Calculations on a Sn-on-Al substitution (SnAl) in AlC2Zr5 [P-6m2] (1 in 4) with GGA-PBEsol yield a density of states within about 0.4 eV of the Fermi energy of 0.560 states/eV per atom. With r²SCAN, we obtain for the Al3Co2(101) surface [I4/mmm] (8.6 Å film) (remark: doubtful) a surface energy σ of 2.5 J/m². With SCAN+rVV10, we obtain for As3Ca2Cu4Ge [P-4m2] a density of states within about 0.4 eV of the Fermi energy of 0.275 states/eV per atom. Calculations on a neutral Ca antisite on the Y site (CaY) in Ba2CaTe4Y [P2/m] (32-atom cell) with rMS-RPBEl yield a density of states within about 0.4 eV of the Fermi energy of 0.274 states/eV per atom. Calculations on the CaF6Mn(010) surface [C2/m] (5.7 Å film) with HSE yield a computed bandgap energy of 5.0 eV. With HSE, we obtain for HgGeSe [P21/m] (remark: doubtful: it includes the strain energy of another functional's geometry) a formation energy per atom of -0.1 eV per atom. Calculations on a sheet of ZrVTe4 [P2/m] (1 layer) with HSE06+D3(BJ) yield a computed bandgap energy of 0.0 eV. With GGA-PBEsol, we obtain for a neutral Ni monovacancy (VNi) in NiRh2Ta [P4/mmm] (32-atom cell) a density of states within about 0.4 eV of the Fermi energy of 0.705 states/eV per atom. Calculations on a neutral Mg antisite on the Cr site (MgCr) in Cr3GaMg2S8 [R-3m] (28-atom cell, from the pure elements) with DFT-LDA (remark: not the ground state; doubtful: it includes the strain energy of another functional's geometry) yield a defect formation energy of -0.7 eV. Calculations on Au3Ga4Sr2Zn [P-4m2] with r2SCAN+rVV10+SOC yield a density of states within about 0.4 eV of the Fermi energy of 0.423 states/eV per atom. Calculations on a 2D sheet of GaInSTe [P-3m1] (1 layer) with rVV10 (remark: doubtful) yield a work function Φ of 5.3 eV. Calculations on a Cl-on-Se substitution (ClSe) (site 1 of 2) in 3R-niobium(IV) selenide [R3m] (1 in 32) with BEEF-vdW (remark: doubtful: it includes the strain energy of another functional's geometry) yield a ΔE_sub of -1.0 eV. Calculations on B8Mg23MnN24 [I4mm] with HSE yield a computed largest energy gap near the Fermi level of 1.357 eV, a computed electronic gap between occupied and empty levels of 1.357 eV and a largest on-site spin moment of 4.083 Bohr magnetons. Calculations on a neutral Se antisite on the Ag site (SeAg) (site 1 of 2) in Ag2AlCuSe4 [I-4] (32-atom cell, from the pure elements) with HSE (remark: doubtful: it includes the strain energy of another functional's geometry) yield a defect formation energy of 0.7 eV. With r²SCAN, we obtain for the FePt5Zn4(110) surface [P4/mmm] (4.0 Å film) a density of states within about 0.2 eV of the Fermi energy of 0.434 states/eV per atom, a spin polarization near the Fermi level of -21.80 % and a largest on-site spin moment of 3.431 Bohr magnetons. Calculations on beta-Cl3CrRb [C2/m] with HSE (remark: not the ground state) yield a formation energy per atom of -1.7 eV per atom. Calculations on the (110) surface of MnCo2Al [Fm-3m] (8.0 Å film) with r²SCAN yield a net spin moment of 1.4 Bohr magnetons per atom. With TASK, we obtain for a Pb-on-Sb substitution (PbSb) (next to 2 S) in S3Sb4Te3 [P1] (1 in 12) a computed largest energy gap near the Fermi level of 1.102 eV and a computed electronic gap between occupied and empty levels of 0.000 eV. With SCAN+rVV10, we obtain for Al substituting for Pb in Pb2TiNbO6 [Fm-3m] (1 in 8) (remark: doubtful: it includes the strain energy of another functional's geometry) a ΔE_sub of 0.7 eV. Calculations on the Mo3Nb2Ti(010) surface [Cmm2] (6.8 Å film) with r2SCAN+D3(BJ)-ATM yield a computed bandgap energy of 0.0 eV. With GAM, we obtain for AlPtZn2 [P63/mmc] a density of states within about 0.4 eV of the Fermi energy of 0.244 states/eV per atom. With vdW-DF2, we obtain for an I-on-Br substitution (IBr) (site 2 of 2) in Br5Cs2STa [I4mm] (1 in 20) (remark: doubtful: it includes the strain energy of another functional's geometry) a ΔE_sub of 0.6 eV. With evGW0@r2SCAN, we obtain for KMnCl3 (potassium manganese trichloride) [P4/mbm] (remark: not the ground state) a computed bandgap energy of 4.9 eV. Calculations on a neutral Si monovacancy (VSi) (5-fold site) in Al4Ba2GeSi3 [P-4m2] (30-atom cell, from the pure elements) with PET-MAD-S 1.6 (machine-learned potential) yield a defect formation energy of 1.9 eV. Calculations on Al substituting for Ga in Y2Ir3GaSi4 [P-4m2] (1 in 4) with DFT-LDA yield a density of states within about 0.4 eV of the Fermi energy of 0.477 states/eV per atom. With PET-OMAD-S (machine-learned potential), we obtain for HfMo4N8W3 [Pm] a Hill shear modulus of 197.2 GPa, a Hill Young's modulus EH of 493.9 GPa and a Voigt-Reuss-Hill Poisson ratio ν_VRH of 0.252. With GGA-PBEsol, we obtain for a slab cut parallel to the (100) plane of Rh8Ru (about 8 Å thick ({110} on the underlying cubic axes), with Ni for the outermost Rh) a work function Φ of 4.7 eV. Calculations on CMo2Pt [P-3m1] with r2SCAN+SOC yield a V/N of 13 Å³ per atom. Calculations on Pd3PtZn2 [P4/mmm] with GGA-PBEsol yield a density of states within about 0.4 eV of the Fermi energy of 0.662 states/eV per atom, a Hill shear modulus of 67.23 GPa, a Hill Young's modulus EH of 180.7 GPa, an elastic stiffness constant C11 of 288.1 GPa, an elastic stiffness constant C12 of 119.4 GPa and an elastic stiffness constant C13 of 174.3 GPa. With r²SCAN, we obtain for a neutral Si monovacancy (VSi) (next to 4 C) in Si2C (disilicon carbide) [I-4m2] (54-atom cell, Si-rich) a defect formation energy of 3.2 eV. With HSE12, we obtain for BSe (boron monoselenide) [R-3m] a strong-absorption onset (α = 10 μm⁻¹) of 4.488 eV, a R at 589 nm of 20.00 %, a real refractive index (589 nm) of 2.618, a k (589 nm) of 0.000, a real refractive index (193 nm) of 3.494 and a k (193 nm) of 1.280. With HSE12s, we obtain for the (010) surface of Li2O [Pnma] (9.3 Å film) a computed lowest direct bandgap of 3.882 eV.